* Zn6SeTe5 [Cm]: DFT (r2SCAN) (remark: doubtful: it includes the strain energy of another functional's geometry) E_f -0.61 eV per atom
* ordered In0.5Ga0.5N [R-3m, #166]: DFT (r2SCAN) E_f 0.01 eV per atom